With r2SCAN+rVV10 with HSE06 band edges, we obtain for the TbN(100) [Fm-3m]/Cu3NbS4(100) [P-43m] heterojunction (remark: 4f levels left out) a band offset VBM(film) − VBM(substrate) of 1.50 eV and a band offset CBM(film) − CBM(substrate) of -0.344 eV.